First-principles data

* RbLi2Sc3O6 (space group No. 194): r2SCAN+rVV10 mean atomic volume 11.4 Å³ per atom
* AuVO4 (space group C2/c), (010) surface: r2SCAN meta-GGA surface energy 0.30 J m-2
* NaBa2Y2Os6Si6 (space group No. 139): r2SCAN meta-GGA formation energy per atom -0.63 eV/atom
* Zr6Ru4In3 (001) (space group No. 139): the study of adsorption in HSE06+D4 (starting from r2SCAN's structures) HSE06-D4 Ead of H -0.11 eV
* Ba2FePdCuZnAs4 (space group No. 49): r2SCAN meta-GGA largest atomic magnetic moment 3.01 Bohr magnetons, μ0M 0.18 T, spin polarization ratio at the Fermi energy (absolute value) 38 %, E(lowest non-FM order) − E(FM) 34 meV per magnetic atom
* Ca3NTe (space group Pm-3m): r2SCAN meta-GGA mean atomic volume 22.7 Å³ per atom
* FeCo3Ga4 (space group No. 123): r2SCAN meta-GGA largest atomic magnetic moment 2.36 Bohr magnetons, μ0M 0.00 T, spin polarization ratio at the Fermi energy (absolute value) 0.00 %, E(lowest non-FM order) − E(FM) -14 meV per magnetic atom
* Hf3GeSi5 (021) (space group No. 63): r2SCAN meta-GGA surface energy 1.33 J m-2
* BiSc5Te4 (space group No. 71): r2SCAN+rVV10 bulk modulus K 69 GPa
* Ni5Sn12 (001) (space group No. 123): the study of adsorption in HSE06+D4 (starting from r2SCAN's structures) HSE06-D4 Ead of H 0.39 eV
* TiV19O20 (space group No. 79): r2SCAN+U magnetization M 0.03 Bohr magnetons per atom
* CaCo3 (space group No. 63): r2SCAN meta-GGA (remark: the magnetic order is undecided) largest atomic magnetic moment 1.98 Bohr magnetons, μ0M 0.00 T, spin polarization ratio at the Fermi energy (absolute value) 0.00 %, E(lowest non-FM order) − E(FM) -1 meV per magnetic atom
* Mg12SbTe10I (space group No. 111): HSE06 hybrid DFT calculated band gap in the presence of spin-orbit coupling 2.66 eV
* Dy5Tc(BO3)6 (space group P-1): r2SCAN meta-GGA (remark: 4f moments left out; the magnetic order is undecided) largest atomic magnetic moment 1.25 Bohr magnetons, μ0M 0.07 T, E(lowest non-FM order) − E(FM) -0.2 meV per magnetic atom
* Y4BiSb3 (space group Pm-3m): r2SCAN meta-GGA rigidity modulus 39 GPa, elastic modulus 97 GPa
* KLaPd2 (space group No. 59): r2SCAN meta-GGA bulk modulus K 22 GPa